Calculated properties

Within r2SCAN+rVV10, BH₃ adsorbed on clean cubic TaN(100) (distorted) (undissociated, 0.65 molecules/nm²) (remark: the thin slab distorts; the surface is metastable, as it has a lower form) is found to have a net QTAIM charge of the adsorbate of 0.12 e and an adsorbate-induced work-function shift, Δφ of 0.13 eV.